Computed values

ordered AlP0.5As0.5 (R3m) ((0001)-plane biaxial strain: +2%, cell clamped out of plane) was studied in GGA-PBEsol, where its lowest zone-center optical phonon frequency (negative if imaginary) equals 89.03 cm-1 and its relative permittivity εr (electronic contribution, averaged over directions) equals 9.069.